Calculated properties

| Crystal | Symmetry | System | Method | Remark | Result |
|---|---|---|---|---|---|
| SrO3 | Aea2 | +3% shear strain between [100] and [010] | r²SCAN | - | strain energy 1.304 meV per atom; shear component of the stress tensor 0.978 GPa |
| 27R-CSi | - | -1% uniaxial deformation along [0001] | r²SCAN | - | strain energy 1.850 meV per atom; axial stress under uniaxial loading (tensile positive) -5.768 GPa |
| AuCuI4RbTl | C2 | +1% uniaxial deformation along [100] | HSE | - | strain energy 0.175 meV per atom; axial stress under uniaxial loading (tensile positive) 0.114 GPa |
| SrSeO4 | I41/a | -0.75% biaxial strain in the (001) plane | DFT-LDA | - | strain energy 0.992 meV per atom; direction-averaged in-plane stress σip (positive for tension) -1.282 GPa |
| CsF6I | R-3 | (10-10) in-plane biaxial strain of -1% | r²SCAN | - | strain energy 0.384 meV per atom; direction-averaged in-plane stress σip (positive for tension) -0.331 GPa |
| AsB2Sb | R3m | (0001) in-plane biaxial strain of +0.8% | WC | - | strain energy 1.921 meV per atom; direction-averaged in-plane stress σip (positive for tension) 2.321 GPa |
| LiNbO3-type MgTiO3 | R3c | +1% uniaxial strain along [11-20] | GGA-PBEsol | - | strain energy 0.768 meV per atom; axial stress under uniaxial loading (tensile positive) 2.432 GPa |
| TeSe2 | C2 | +0.8% uniaxial strain along [010] | rVV10 | doubtful: it relaxed to a cell whose proportions differ from the given one's by over 8% | strain energy 0.151 meV per atom; axial stress under uniaxial loading (tensile positive) 0.186 GPa |
| beta-InSe | - | under uniaxial strain of +1% in the [11-20] direction, other dimensions fixed | PET-OMAD-S+D3(BJ) (machine-learned potential) | - | strain energy 0.486 meV per atom; axial stress under uniaxial loading (tensile positive) 0.597 GPa |
| Bi2In2OS5 | P1 | (010) in-plane biaxial strain of -0.75% | r²SCAN+SOC | - | strain energy 0.755 meV per atom; direction-averaged in-plane stress σip (positive for tension) -0.688 GPa |
| BaNbO8P2 | C2/m | +2.25% uniaxial deformation along [100] | HSE | - | strain energy 1.406 meV per atom; axial stress under uniaxial loading (tensile positive) 1.384 GPa |
| Cd2Pb4Se5Te | P-3m1 | (0001) in-plane biaxial strain of +0.75% | WC | - | strain energy 0.740 meV per atom; direction-averaged in-plane stress σip (positive for tension) 0.590 GPa |
| Sr2AlNbO6 | Fm-3m | +1.5% uniaxial strain along [111] | GGA-PBEsol | - | strain energy 2.339 meV per atom; axial stress under uniaxial loading (tensile positive) 4.265 GPa |
| zinc-blende HgTe | - | (001) in-plane biaxial strain of -2.4% | GGA-PBEsol | - | strain energy 4.929 meV per atom; direction-averaged in-plane stress σip (positive for tension) -0.976 GPa |
| Cl3MgRb | Pm-3m | (110) in-plane biaxial strain of -0.5% | GGA-PBEsol | - | strain energy 0.336 meV per atom; direction-averaged in-plane stress σip (positive for tension) -0.355 GPa |
| Cl2MnO2Sr2 | I4/mmm | -1.6% uniaxial deformation along [001] | PET-OMat-S (machine-learned potential) | - | strain energy 1.025 meV per atom; axial stress under uniaxial loading (tensile positive) -1.106 GPa |
| S3Zr | P2_1/m | (001) in-plane biaxial strain of -3.6% | DFT-LDA | - | strain energy 27.17 meV per atom; direction-averaged in-plane stress σip (positive for tension) -6.587 GPa |
| Ba3O7Ti2 | Fmm2 | -2.25% uniaxial deformation along [010] | GGA-PBEsol | - | strain energy 3.710 meV per atom; axial stress under uniaxial loading (tensile positive) -3.785 GPa |
| AgCaMgY | F-43m | +3.6% uniaxial deformation along [110] | PET-OMat-S (machine-learned potential) | - | strain energy 5.183 meV per atom; axial stress under uniaxial loading (tensile positive) 1.798 GPa |
| Li3N | Pm-3m | +3% uniaxial deformation along [001] | r²SCAN | - | strain energy 3.551 meV per atom; axial stress under uniaxial loading (tensile positive) 3.360 GPa |
| Ge2Sn3 | R3m | +1.5% biaxial strain in the (0001) plane | PET-OMAD-S (machine-learned potential) | - | strain energy 3.875 meV per atom; direction-averaged in-plane stress σip (positive for tension) 1.366 GPa |
| α-PbO2-type GeO2 | Pbcn | strained +5.4% in shear between [001] and [010] | PET-OMAD-S (machine-learned potential) | - | strain energy 10.41 meV per atom; shear component of the stress tensor 6.675 GPa |
| GeMgP2 | I-42d | (100) in-plane biaxial strain of -1% | r²SCAN | - | strain energy 1.469 meV per atom; direction-averaged in-plane stress σip (positive for tension) -1.078 GPa |
| GeS2 | I-42d | (110) in-plane biaxial strain of -1.2% | r²SCAN | - | strain energy 1.044 meV per atom; direction-averaged in-plane stress σip (positive for tension) -0.580 GPa |
| GdScO3 | Pnma | -3% uniaxial strain along [001], other dimensions held | rigid-ion Morse (force field) | - | strain energy 9.471 meV per atom; axial stress under uniaxial loading (tensile positive) -8.076 GPa |
| Ag6F8Sr | R-3 | -3% uniaxial deformation along [1-100] | r²SCAN | - | strain energy 0.426 meV per atom; axial stress under uniaxial loading (tensile positive) -0.279 GPa |
| Cu2NiP4PtSr4 | Imm2 | (001)-plane biaxial strain: +2%, cell clamped out of plane | GGA-PBEsol | - | strain energy 8.882 meV per atom; direction-averaged in-plane stress σip (positive for tension) 3.413 GPa |
| Cl6In2LaRb | R3 | (10-10)-plane biaxial strain: +1.6%, cell clamped out of plane | r²SCAN | - | strain energy 1.117 meV per atom; direction-averaged in-plane stress σip (positive for tension) 0.296 GPa |
| m-HfO2 | - | under uniaxial strain of -3.6% in the [100] direction, other dimensions fixed | PET-MAD-S 1.6 (machine-learned potential) | - | strain energy 15.90 meV per atom; axial stress under uniaxial loading (tensile positive) -12.00 GPa |
| CsRbTl2Hg2S4 | P2 | +1% biaxial strain in the (001) plane | PET-OMat-S (machine-learned potential) | - | strain energy 0.270 meV per atom; direction-averaged in-plane stress σip (positive for tension) 0.104 GPa |
| MgCdSe2 | R3m | -2.4% uniaxial strain along [0001] | GGA-PBEsol | - | strain energy 2.744 meV per atom; axial stress under uniaxial loading (tensile positive) -1.293 GPa |
| AlBN2 | P3m1 | (0001) in-plane biaxial strain of -0.5% | r²SCAN | - | strain energy 0.882 meV per atom; direction-averaged in-plane stress σip (positive for tension) -2.972 GPa |